Calculated properties

Calculations on a complex of a substitutional F impurity at the O site and a missing O atom (F_O–v_O) in monoclinic HfO2 (charge 0, spin 1/2, on the O site with 4 Hf at a mean 2.20 Å and the O site with 3 Hf at a mean 2.08 Å, about C1 symmetry, nucleus: Hf with 7 O at 2.04 to 2.26 Å, 5.75 Å from the atom with the most spin) with r²SCAN on HSE06 geometries (remark: hardly checked against measurements for such a metal; the orbital term is left out, and may be large; the isotropic part lacks core polarization) yield a Hf-177 isotropic HFCC of 17.4 MHz and a dipolar ¹⁷⁷Hf hyperfine coupling constant T (A∥ = a_iso + 2T) of -0.44 MHz.